Q: What does rev-vdW-DF2 give for ZrS (zirconium monosulfide) (space group P4/nmm) (+1.6% (110) biaxial strain, out-of-plane dimension fixed)?
A: The density of states within about 0.2 eV of the Fermi energy is 0.711 states/eV per atom, the total energy per atom referenced to zero strain is 9.268 meV/atom and the mean biaxial stress (tension positive) is 4.822 GPa.